Relaxed structures from a DFT study of a W vacancy near the interface of h-BN on monolayer WSe2

They can include metastable forms and reference structures, such as a clean host or a free molecule. Learned potentials proposed many of the starting structures, and made any amorphous part.

A periodic cell (B84N84Se32W15, charge -1, net moment 1 μB), relaxed in r2SCAN+rVV10:
215
Lattice="13.1978 0 0 0 11.4296 0 0 0 16.7688" pbc="T T T"
Se 4.458 1.242 1.494
Se 7.722 1.217 1.536
Se 4.36 6.799 1.54
Se 2.725 9.623 1.524
Se 10.969 1.204 1.59
Se 2.691 3.976 1.592
Se 12.611 4.025 1.597
Se 6.047 4.051 1.555
Se 9.328 4.071 1.568
Se 1.051 6.855 1.565
Se 7.66 6.925 1.559
Se 10.958 6.925 1.573
Se 5.964 9.783 1.557
Se 9.321 9.774 1.563
Se 12.653 9.789 1.624
Se 1.171 1.094 1.782
W 9.311 0.243 3.235
W 6.032 0.336 3.173
W 4.399 3.101 3.221
W 7.687 3.1 3.224
W 2.704 5.9 3.233
W 6.031 5.945 3.227
W 12.588 5.944 3.24
W 9.305 5.975 3.234
W 4.302 8.708 3.164
W 7.65 8.833 3.211
W 10.958 8.827 3.246
W 12.594 0.297 3.295
W 1.031 3.074 3.302
W 10.944 3.105 3.258
W 1.074 8.727 3.256
Se 4.33 1.172 4.785
Se 2.687 9.721 4.817
Se 5.926 9.8 4.805
Se 7.661 1.201 4.893
Se 10.911 1.211 4.934
Se 2.729 4.004 4.911
Se 6.039 4.048 4.891
Se 9.299 4.076 4.908
Se 12.575 4.067 4.93
Se 1.052 6.84 4.91
Se 4.356 6.865 4.889
Se 7.649 6.942 4.89
Se 10.948 6.921 4.904
Se 9.288 9.769 4.899
Se 12.636 9.763 4.906
Se 0.944 1.249 5.037
N 4.089 0.472 8.347
B 6.917 1.018 8.331
B 4.56 1.832 8.326
N 5.975 2.106 8.325
B 8.803 2.65 8.349
N 3.618 2.922 8.338
B 6.445 3.467 8.334
N 7.859 3.739 8.337
B 4.088 4.282 8.338
B 8.331 5.1 8.343
N 3.146 5.372 8.339
B 3.617 6.733 8.335
N 5.032 7.005 8.347
B 1.261 7.548 8.345
B 7.859 7.548 8.333
N 2.675 7.821 8.33
N 9.274 7.821 8.338
B 5.502 8.366 8.321
N 0.319 8.637 8.346
N 6.917 8.637 8.319
B 3.145 9.183 8.322
B 9.745 9.183 8.346
N 4.56 9.454 8.315
N 11.159 9.454 8.348
B 0.79 9.999 8.347
B 7.388 9.999 8.328
B 5.03 10.815 8.318
N 6.446 11.087 8.319
B 2.675 0.202 8.361
B 9.274 0.202 8.369
N 10.688 0.472 8.382
B 0.32 1.019 8.364
N 1.734 1.29 8.39
N 8.332 1.29 8.362
B 11.161 1.834 8.372
N 12.572 2.107 8.383
B 2.203 2.649 8.357
N 10.217 2.923 8.36
B 13.044 3.466 8.375
N 1.26 3.738 8.359
B 10.688 4.284 8.365
N 5.502 4.556 8.352
N 12.101 4.556 8.392
B 1.731 5.098 8.353
N 9.745 5.373 8.351
B 5.974 5.916 8.35
B 12.573 5.916 8.382
N 0.789 6.187 8.374
N 7.388 6.187 8.352
B 10.217 6.733 8.353
N 11.631 7.005 8.377
B 12.103 8.365 8.353
N 2.203 10.271 8.357
N 8.802 10.271 8.361
B 11.632 10.815 8.359
N 13.045 11.087 8.358
N 2.675 0.202 11.621
N 9.274 0.202 11.62
B 4.089 0.475 11.613
B 10.688 0.475 11.629
N 0.319 1.019 11.636
N 6.918 1.019 11.608
B 1.733 1.291 11.628
B 8.331 1.291 11.616
N 4.561 1.835 11.611
N 11.16 1.835 11.634
B 5.974 2.107 11.609
B 12.574 2.107 11.636
N 2.204 2.652 11.627
N 8.803 2.652 11.619
B 3.618 2.924 11.617
B 10.217 2.924 11.628
N 6.446 3.468 11.609
N 13.045 3.468 11.637
B 1.262 3.74 11.631
B 7.86 3.74 11.614
N 4.09 4.284 11.614
N 10.688 4.284 11.629
B 5.503 4.556 11.61
B 12.103 4.556 11.633
N 1.733 5.101 11.625
N 8.332 5.101 11.615
B 3.147 5.373 11.617
B 9.746 5.373 11.622
N 5.975 5.917 11.607
N 12.574 5.917 11.63
B 0.79 6.189 11.626
B 7.389 6.189 11.61
N 3.618 6.734 11.612
N 10.217 6.734 11.623
B 5.032 7.006 11.607
B 11.631 7.006 11.627
N 1.262 7.55 11.622
N 7.86 7.55 11.61
B 2.676 7.822 11.616
B 9.274 7.822 11.617
N 5.504 8.366 11.605
N 12.103 8.367 11.627
B 0.319 8.639 11.625
B 6.917 8.639 11.607
N 3.147 9.183 11.612
N 9.746 9.183 11.62
B 4.561 9.455 11.607
B 11.16 9.455 11.626
N 0.79 9.999 11.627
N 7.389 9.999 11.608
B 2.204 10.272 11.62
B 8.803 10.271 11.616
N 5.032 10.816 11.607
N 11.631 10.816 11.631
B 6.446 11.088 11.607
B 13.046 11.088 11.632
B 2.681 0.196 14.882
B 9.28 0.197 14.871
N 4.095 0.468 14.863
N 10.694 0.468 14.89
B 0.326 1.013 14.926
B 6.923 1.014 14.871
N 1.739 1.285 14.897
N 8.339 1.286 14.857
B 4.567 1.828 14.889
B 11.166 1.829 14.912
N 5.981 2.102 14.871
N 12.579 2.102 14.928
B 2.21 2.645 14.91
B 8.809 2.646 14.886
N 3.624 2.917 14.897
N 10.223 2.918 14.903
B 6.451 3.462 14.876
B 13.051 3.462 14.915
N 1.267 3.734 14.913
N 7.866 3.734 14.886
B 4.095 4.277 14.888
B 10.694 4.279 14.901
N 5.508 4.551 14.862
N 12.107 4.551 14.888
B 1.738 5.094 14.899
B 8.337 5.095 14.887
N 3.152 5.367 14.894
N 9.751 5.368 14.896
B 5.98 5.911 14.861
B 12.58 5.911 14.881
N 0.795 6.182 14.878
N 7.394 6.183 14.864
B 3.624 6.728 14.882
B 10.223 6.729 14.894
N 5.039 7 14.86
N 11.638 7 14.878
B 1.268 7.544 14.894
B 7.865 7.544 14.885
N 2.681 7.816 14.885
N 9.28 7.817 14.896
B 5.508 8.361 14.88
B 12.109 8.361 14.903
N 0.325 8.632 14.907
N 6.923 8.633 14.884
B 3.151 9.178 14.891
B 9.751 9.178 14.895
N 4.566 9.449 14.884
N 11.165 9.449 14.91
B 0.797 9.994 14.908
B 7.394 9.994 14.88
N 2.209 10.266 14.873
N 8.808 10.266 14.867
B 5.036 10.81 14.88
B 11.638 10.81 14.913
N 6.452 11.083 14.878
N 13.051 11.082 14.921

A periodic cell (B84N84Se32W15, charge -1, net moment 1 μB), relaxed in r2SCAN+rVV10:
215
Lattice="13.1978 0 0 0 11.4296 0 0 0 16.7688" pbc="T T T"
Se 0.959 1.23 1.434
Se 10.926 1.191 1.536
Se 12.591 4.045 1.542
Se 7.677 1.179 1.579
Se 2.749 3.98 1.562
Se 6.053 4.022 1.582
Se 9.316 4.053 1.563
Se 1.07 6.811 1.557
Se 4.375 6.843 1.579
Se 7.669 6.919 1.579
Se 10.967 6.899 1.565
Se 2.702 9.688 1.639
Se 9.308 9.748 1.571
Se 12.656 9.744 1.563
Se 4.336 1.137 1.701
Se 5.947 9.777 1.661
W 9.329 0.221 3.235
W 12.609 0.282 3.176
W 1.05 3.055 3.169
W 7.704 3.078 3.248
W 10.961 3.083 3.214
W 2.723 5.878 3.236
W 6.049 5.923 3.242
W 12.606 5.922 3.231
W 9.324 5.953 3.236
W 1.097 8.701 3.205
W 10.978 8.805 3.223
W 6.047 0.31 3.296
W 4.415 3.076 3.259
W 4.327 8.687 3.304
W 7.67 8.811 3.258
Se 1.182 1.074 4.692
Se 12.677 9.768 4.84
Se 7.737 1.194 4.935
Se 10.984 1.183 4.882
Se 2.708 3.957 4.881
Se 6.066 4.032 4.917
Se 12.627 4.003 4.874
Se 9.345 4.05 4.903
Se 1.071 6.836 4.904
Se 4.38 6.779 4.928
Se 7.679 6.903 4.91
Se 10.976 6.904 4.897
Se 2.748 9.611 4.932
Se 5.985 9.759 4.914
Se 9.341 9.751 4.907
Se 4.479 1.225 4.989
B 0.32 1.015 8.313
N 1.733 1.287 8.342
B 11.16 1.831 8.329
N 12.573 2.104 8.312
B 2.205 2.646 8.33
N 3.619 2.919 8.344
N 10.217 2.92 8.338
B 13.045 3.464 8.324
N 1.261 3.736 8.326
B 10.688 4.281 8.339
B 1.732 5.096 8.339
N 3.146 5.369 8.344
N 9.745 5.37 8.343
B 10.218 6.73 8.345
B 1.262 7.546 8.343
N 9.274 7.819 8.343
B 12.103 8.363 8.335
N 0.319 8.634 8.331
B 3.145 9.18 8.345
B 9.745 9.18 8.344
N 11.159 9.451 8.328
B 0.791 9.996 8.329
B 11.632 10.812 8.325
N 13.045 11.084 8.316
B 2.675 0.198 8.356
B 9.274 0.199 8.369
N 4.089 0.47 8.378
N 10.688 0.47 8.35
B 6.917 1.016 8.37
N 8.333 1.288 8.384
B 4.561 1.83 8.352
N 5.976 2.104 8.372
B 8.803 2.647 8.356
B 6.445 3.463 8.365
N 7.86 3.736 8.355
B 4.089 4.279 8.351
N 5.502 4.553 8.378
N 12.101 4.553 8.35
B 8.331 5.097 8.353
B 5.974 5.913 8.378
B 12.574 5.913 8.357
N 0.789 6.184 8.36
N 7.388 6.185 8.375
B 3.618 6.73 8.355
N 5.033 7.002 8.379
N 11.632 7.002 8.361
B 7.859 7.546 8.355
N 2.675 7.817 8.351
B 5.502 8.363 8.359
N 6.918 8.635 8.356
N 4.56 9.451 8.354
B 7.388 9.996 8.359
N 2.203 10.268 8.361
N 8.802 10.268 8.371
B 5.031 10.812 8.359
N 6.446 11.085 8.362
N 2.67 0.204 11.618
N 9.268 0.204 11.62
B 4.083 0.476 11.627
B 10.682 0.476 11.611
N 0.313 1.02 11.603
N 6.911 1.02 11.632
B 1.727 1.292 11.611
B 8.325 1.292 11.625
N 4.555 1.837 11.629
N 11.154 1.837 11.606
B 5.968 2.109 11.631
B 12.568 2.109 11.603
N 2.198 2.653 11.612
N 8.797 2.653 11.621
B 3.612 2.925 11.622
B 10.211 2.925 11.612
N 6.44 3.469 11.632
N 13.039 3.469 11.603
B 1.256 3.741 11.608
B 7.854 3.741 11.627
N 4.083 4.286 11.626
N 10.682 4.286 11.61
B 5.498 4.558 11.63
B 12.097 4.558 11.607
N 1.727 5.102 11.613
N 8.326 5.102 11.625
B 3.141 5.374 11.622
B 9.74 5.374 11.617
N 5.969 5.919 11.632
N 12.568 5.919 11.609
B 0.784 6.191 11.612
B 7.383 6.191 11.629
N 3.612 6.735 11.626
N 10.211 6.735 11.616
B 5.026 7.007 11.631
B 11.625 7.007 11.612
N 1.256 7.552 11.616
N 7.854 7.551 11.629
B 2.67 7.824 11.622
B 9.268 7.824 11.622
N 5.498 8.368 11.633
N 12.097 8.368 11.611
B 0.313 8.64 11.612
B 6.911 8.64 11.632
N 3.141 9.184 11.625
N 9.74 9.184 11.619
B 4.555 9.457 11.631
B 11.154 9.457 11.613
N 0.784 10.001 11.611
N 7.383 10.001 11.631
B 2.198 10.273 11.618
B 8.797 10.273 11.624
N 5.026 10.817 11.633
N 11.625 10.817 11.608
B 6.44 11.089 11.633
B 13.04 11.089 11.607
N 1.728 1.291 14.848
N 12.095 4.557 14.849
B 2.669 0.202 14.878
B 9.269 0.202 14.871
N 4.083 0.473 14.892
N 10.682 0.473 14.858
B 0.314 1.02 14.875
B 6.912 1.019 14.91
N 8.326 1.291 14.877
B 4.554 1.833 14.913
B 11.155 1.835 14.868
N 5.969 2.107 14.916
N 12.567 2.108 14.858
B 2.198 2.649 14.882
B 8.797 2.651 14.891
N 3.612 2.923 14.901
N 10.211 2.924 14.88
B 6.439 3.467 14.907
B 13.038 3.467 14.866
N 1.254 3.739 14.881
N 7.854 3.74 14.903
B 4.082 4.283 14.902
B 10.683 4.284 14.876
N 5.496 4.557 14.889
B 1.726 5.099 14.886
B 8.325 5.101 14.897
N 3.14 5.373 14.901
N 9.739 5.374 14.889
B 5.968 5.917 14.889
B 12.568 5.917 14.857
N 0.783 6.188 14.863
N 7.382 6.188 14.887
B 3.612 6.734 14.903
B 10.212 6.734 14.886
N 5.027 7.006 14.891
N 11.626 7.006 14.86
B 1.255 7.549 14.891
B 7.854 7.549 14.906
N 2.669 7.821 14.906
N 9.268 7.822 14.901
B 5.496 8.367 14.916
B 12.097 8.366 14.884
N 0.313 8.638 14.891
N 6.912 8.638 14.919
B 3.139 9.184 14.915
B 9.739 9.184 14.893
N 4.554 9.454 14.922
N 11.153 9.455 14.89
B 0.785 10 14.89
B 7.382 10 14.911
N 2.197 10.272 14.881
N 8.796 10.272 14.879
B 5.025 10.816 14.921
B 11.626 10.816 14.88
N 6.44 11.088 14.92
N 13.039 11.088 14.88

A periodic cell (B84N84Se32W15, charge -2, net moment 2 μB), relaxed in r2SCAN+rVV10:
215
Lattice="13.1978 0 0 0 11.4296 0 0 0 16.7688" pbc="T T T"
Se 0.834 7.13 1.512
Se 4.109 7.144 1.533
Se 4.135 1.433 1.624
Se 0.74 1.469 1.601
Se 7.425 1.476 1.562
Se 10.66 1.494 1.551
Se 2.47 4.266 1.604
Se 5.784 4.322 1.559
Se 9.055 4.338 1.566
Se 12.332 4.336 1.565
Se 7.414 7.182 1.58
Se 10.717 7.188 1.575
Se 5.793 10.037 1.557
Se 9.075 10.041 1.57
Se 12.375 10.062 1.593
Se 2.473 10.307 2.019
W 5.827 0.498 3.236
W 9.057 0.53 3.236
W 12.28 0.585 3.236
W 4.18 3.35 3.236
W 0.75 3.377 3.236
W 7.42 3.378 3.236
W 10.685 3.378 3.236
W 2.467 6.223 3.236
W 5.753 6.214 3.236
W 9.069 6.232 3.236
W 12.376 6.233 3.236
W 0.739 8.914 3.236
W 4.249 8.967 3.236
W 7.427 9.096 3.236
W 10.716 9.095 3.236
Se 2.473 10.307 4.452
Se 4.135 1.433 4.848
Se 0.74 1.469 4.87
Se 7.425 1.476 4.909
Se 10.66 1.494 4.92
Se 2.47 4.267 4.868
Se 5.784 4.322 4.913
Se 9.055 4.338 4.905
Se 12.332 4.336 4.907
Se 4.109 7.144 4.939
Se 7.414 7.182 4.892
Se 10.717 7.188 4.896
Se 5.792 10.037 4.914
Se 9.075 10.041 4.902
Se 12.375 10.063 4.879
Se 0.834 7.13 4.96
B 2.745 0.127 8.301
N 4.159 0.395 8.328
B 0.388 0.943 8.316
B 6.987 0.942 8.345
N 1.803 1.213 8.326
B 4.63 1.757 8.316
B 11.23 1.758 8.349
N 6.044 2.03 8.346
B 2.273 2.574 8.324
N 3.687 2.847 8.334
B 1.802 5.021 8.35
B 3.688 6.655 8.341
B 1.33 7.471 8.331
B 7.929 7.472 8.347
N 2.744 7.744 8.329
B 5.573 8.288 8.337
B 12.171 8.288 8.335
N 0.387 8.561 8.323
N 6.987 8.561 8.349
B 3.216 9.104 8.303
N 4.629 9.376 8.323
N 11.228 9.377 8.342
B 0.858 9.922 8.299
N 2.273 10.193 8.282
B 5.101 10.739 8.322
B 11.701 10.738 8.332
N 6.516 11.011 8.349
N 13.114 11.011 8.321
B 9.344 0.124 8.368
N 10.758 0.396 8.36
N 8.402 1.213 8.368
N 12.642 2.03 8.357
B 8.872 2.574 8.351
N 10.286 2.847 8.359
B 6.514 3.39 8.356
B 13.114 3.389 8.36
N 1.33 3.662 8.351
N 7.929 3.662 8.356
B 4.159 4.206 8.352
B 10.758 4.207 8.367
N 5.572 4.479 8.388
N 12.171 4.479 8.397
B 8.401 5.022 8.353
N 3.216 5.296 8.355
N 9.815 5.296 8.363
B 6.044 5.838 8.368
B 12.643 5.838 8.373
N 0.859 6.11 8.369
N 7.458 6.11 8.366
B 10.286 6.656 8.352
N 5.102 6.928 8.362
N 11.701 6.928 8.364
N 9.343 7.745 8.353
B 9.814 9.106 8.355
B 7.458 9.922 8.356
N 8.871 10.194 8.388
N 2.742 0.128 11.62
N 9.341 0.128 11.62
B 4.156 0.401 11.62
B 10.755 0.401 11.62
N 0.385 0.945 11.62
N 6.984 0.945 11.62
B 1.799 1.217 11.62
B 8.398 1.217 11.62
N 4.627 1.761 11.62
N 11.226 1.761 11.62
B 6.041 2.033 11.62
B 12.64 2.033 11.62
N 2.271 2.577 11.62
N 8.87 2.578 11.62
B 3.685 2.849 11.62
B 10.284 2.849 11.62
N 6.513 3.394 11.62
N 13.112 3.394 11.62
B 1.328 3.666 11.62
B 7.927 3.666 11.62
N 4.156 4.21 11.62
N 10.755 4.21 11.62
B 5.57 4.482 11.62
B 12.169 4.482 11.62
N 1.799 5.027 11.62
N 8.398 5.027 11.62
B 3.213 5.299 11.62
B 9.812 5.299 11.62
N 6.041 5.843 11.62
N 12.64 5.843 11.62
B 0.857 6.115 11.62
B 7.455 6.115 11.62
N 3.685 6.66 11.62
N 10.284 6.66 11.62
B 5.099 6.932 11.62
B 11.698 6.932 11.62
N 1.328 7.476 11.62
N 7.927 7.476 11.62
B 2.742 7.748 11.62
B 9.341 7.748 11.62
N 5.57 8.292 11.62
N 12.169 8.292 11.62
B 0.385 8.565 11.62
B 6.984 8.565 11.62
N 3.213 9.109 11.62
N 9.812 9.109 11.62
B 4.628 9.381 11.62
B 11.226 9.381 11.62
N 0.857 9.925 11.62
N 7.455 9.925 11.62
B 2.271 10.198 11.62
B 8.87 10.197 11.62
N 5.099 10.741 11.62
N 11.698 10.742 11.62
B 6.513 11.014 11.62
B 13.112 11.014 11.62
N 12.171 4.479 14.843
B 2.746 0.126 14.939
B 9.344 0.124 14.873
N 4.159 0.395 14.913
N 10.758 0.395 14.881
B 0.389 0.943 14.925
B 6.987 0.942 14.896
N 1.803 1.213 14.915
N 8.402 1.213 14.873
B 4.63 1.757 14.925
B 11.23 1.757 14.892
N 6.044 2.03 14.894
N 12.642 2.03 14.884
B 2.274 2.573 14.916
B 8.873 2.573 14.89
N 3.687 2.846 14.906
N 10.286 2.847 14.882
B 6.514 3.389 14.885
B 13.114 3.389 14.881
N 1.33 3.662 14.89
N 7.929 3.662 14.885
B 4.159 4.205 14.888
B 10.758 4.207 14.874
N 5.572 4.478 14.853
B 1.802 5.021 14.891
B 8.401 5.022 14.888
N 3.216 5.295 14.885
N 9.815 5.296 14.878
B 6.044 5.838 14.873
B 12.643 5.838 14.868
N 0.859 6.11 14.872
N 7.458 6.11 14.875
B 3.688 6.655 14.899
B 10.287 6.656 14.889
N 5.103 6.927 14.879
N 11.701 6.927 14.876
B 1.33 7.471 14.91
B 7.929 7.471 14.894
N 2.744 7.744 14.912
N 9.343 7.744 14.888
B 5.573 8.288 14.904
B 12.171 8.288 14.906
N 0.388 8.561 14.917
N 6.987 8.561 14.891
B 3.216 9.104 14.937
B 9.814 9.105 14.886
N 4.63 9.376 14.918
N 11.228 9.376 14.899
B 0.858 9.922 14.942
B 7.458 9.922 14.885
N 8.872 10.194 14.852
B 5.102 10.738 14.918
B 11.701 10.738 14.908
N 6.516 11.011 14.891
N 13.115 11.011 14.919
N 2.273 10.193 14.959

A periodic cell (B84N84Se32W15, charge -2, net moment 2 μB), relaxed in r2SCAN+rVV10:
215
Lattice="13.1978 0 0 0 11.4296 0 0 0 16.7688" pbc="T T T"
Se 1.083 1.262 1.364
Se 11.037 1.213 1.5
Se 12.715 4.106 1.488
Se 7.805 1.212 1.599
Se 2.919 4.03 1.559
Se 6.22 4.083 1.579
Se 9.462 4.085 1.584
Se 1.22 6.855 1.564
Se 4.517 6.884 1.609
Se 11.097 6.941 1.582
Se 7.812 6.955 1.601
Se 12.783 9.729 1.556
Se 9.447 9.783 1.6
Se 4.527 1.214 1.674
Se 2.86 9.734 1.663
Se 6.108 9.801 1.663
W 12.678 0.26 3.12
W 1.152 3.158 3.118
W 9.47 0.274 3.248
W 4.604 3.132 3.25
W 11.137 3.098 3.202
W 2.856 5.906 3.249
W 12.745 5.94 3.227
W 1.22 8.724 3.238
W 11.123 8.839 3.247
W 6.202 0.302 3.31
W 7.839 3.119 3.26
W 6.198 5.959 3.266
W 9.468 5.99 3.253
W 4.483 8.747 3.304
W 7.808 8.842 3.28
Se 1.887 0.802 3.598
Se 7.869 1.23 4.949
Se 11.175 1.21 4.881
Se 2.835 3.946 4.863
Se 12.785 4.01 4.877
Se 6.215 4.076 4.94
Se 9.511 4.067 4.896
Se 1.197 6.847 4.913
Se 4.503 6.833 4.936
Se 7.828 6.935 4.934
Se 11.126 6.931 4.91
Se 6.127 9.787 4.937
Se 9.483 9.797 4.92
Se 12.823 9.829 4.859
Se 4.593 1.272 4.973
Se 2.834 9.647 4.966
B 2.631 0.19 8.321
B 0.273 1.008 8.292
N 1.687 1.28 8.284
B 4.516 1.823 8.334
B 11.114 1.824 8.328
N 12.527 2.097 8.305
B 2.16 2.641 8.295
N 3.573 2.912 8.328
N 10.171 2.913 8.349
B 12.999 3.458 8.312
N 1.215 3.729 8.312
B 4.043 4.273 8.343
B 10.642 4.274 8.343
B 1.687 5.09 8.332
N 3.1 5.363 8.345
B 1.217 7.539 8.345
B 12.057 8.356 8.346
N 0.273 8.627 8.34
B 3.1 9.172 8.335
N 11.114 9.444 8.342
B 0.745 9.989 8.324
B 11.585 10.805 8.327
N 12.999 11.078 8.315
B 9.227 0.192 8.377
N 4.043 0.463 8.358
N 10.642 0.463 8.354
B 6.871 1.009 8.379
N 8.287 1.281 8.405
N 5.93 2.097 8.378
B 8.757 2.64 8.367
B 6.399 3.457 8.367
N 7.815 3.729 8.367
N 5.456 4.546 8.382
N 12.055 4.546 8.35
B 8.285 5.09 8.361
N 9.699 5.364 8.356
B 5.927 5.907 8.385
B 12.528 5.907 8.361
N 0.743 6.177 8.365
N 7.342 6.178 8.386
B 3.572 6.724 8.36
B 10.172 6.724 8.358
N 4.987 6.995 8.398
N 11.586 6.996 8.382
B 7.814 7.539 8.366
N 2.629 7.81 8.358
N 9.228 7.812 8.36
B 5.456 8.356 8.369
N 6.872 8.628 8.373
B 9.699 9.173 8.353
N 4.515 9.444 8.357
B 7.342 9.989 8.369
N 2.156 10.262 8.352
N 8.756 10.261 8.383
B 4.985 10.805 8.353
N 6.4 11.078 8.374
N 2.628 0.198 11.61
N 9.227 0.198 11.623
B 4.042 0.47 11.622
B 10.641 0.47 11.61
N 0.272 1.014 11.593
N 6.87 1.014 11.634
B 1.686 1.286 11.601
B 8.284 1.286 11.627
N 4.514 1.831 11.624
N 11.113 1.831 11.602
B 5.927 2.103 11.63
B 12.527 2.103 11.595
N 2.157 2.647 11.601
N 8.756 2.647 11.624
B 3.571 2.919 11.615
B 10.17 2.919 11.611
N 6.399 3.463 11.633
N 12.998 3.463 11.595
B 1.214 3.735 11.599
B 7.813 3.735 11.63
N 4.042 4.28 11.622
N 10.641 4.28 11.61
B 5.456 4.552 11.631
B 12.055 4.552 11.603
N 1.686 5.096 11.608
N 8.284 5.096 11.63
B 3.1 5.368 11.618
B 9.698 5.368 11.621
N 5.928 5.913 11.637
N 12.527 5.913 11.607
B 0.743 6.185 11.609
B 7.341 6.185 11.635
N 3.571 6.729 11.627
N 10.17 6.729 11.622
B 4.985 7.001 11.635
B 11.584 7.001 11.614
N 1.214 7.545 11.614
N 7.813 7.545 11.637
B 2.628 7.818 11.622
B 9.227 7.818 11.629
N 5.456 8.362 11.639
N 12.055 8.362 11.613
B 0.272 8.634 11.611
B 6.87 8.634 11.639
N 3.1 9.178 11.624
N 9.698 9.178 11.626
B 4.513 9.45 11.632
B 11.113 9.45 11.615
N 0.743 9.995 11.607
N 7.342 9.995 11.638
B 2.157 10.267 11.613
B 8.755 10.267 11.629
N 4.985 10.811 11.633
N 11.584 10.811 11.607
B 6.399 11.083 11.636
B 12.998 11.083 11.601
N 10.644 0.467 14.849
N 1.689 1.285 14.842
N 12.529 2.102 14.846
N 12.057 4.551 14.833
B 12.53 5.911 14.849
B 2.633 0.195 14.882
B 9.23 0.196 14.871
N 4.045 0.467 14.895
B 0.275 1.013 14.855
B 6.873 1.013 14.91
N 8.288 1.285 14.869
B 4.517 1.827 14.915
B 11.115 1.828 14.86
N 5.931 2.102 14.908
B 2.161 2.645 14.872
B 8.759 2.645 14.887
N 3.574 2.917 14.89
N 10.173 2.917 14.868
B 6.401 3.461 14.91
B 13 3.463 14.854
N 1.217 3.734 14.866
N 7.816 3.734 14.902
B 4.045 4.278 14.9
B 10.644 4.279 14.869
N 5.458 4.551 14.89
B 1.689 5.095 14.88
B 8.287 5.094 14.904
N 3.102 5.367 14.891
N 9.702 5.368 14.886
B 5.93 5.911 14.896
N 0.745 6.182 14.856
N 7.344 6.182 14.897
B 3.574 6.728 14.904
B 10.174 6.728 14.887
N 4.989 7 14.888
N 11.588 7 14.851
B 1.218 7.543 14.891
B 7.816 7.543 14.918
N 2.631 7.816 14.906
N 9.231 7.816 14.905
B 5.459 8.361 14.924
B 12.059 8.36 14.881
N 0.275 8.632 14.883
N 6.874 8.632 14.924
B 3.102 9.177 14.928
B 9.701 9.177 14.902
N 4.517 9.449 14.93
N 11.116 9.449 14.888
B 0.747 9.993 14.889
B 7.344 9.994 14.921
N 2.159 10.266 14.885
N 8.758 10.266 14.886
B 4.987 10.81 14.93
B 11.587 10.809 14.876
N 6.402 11.082 14.921
N 13.001 11.082 14.87
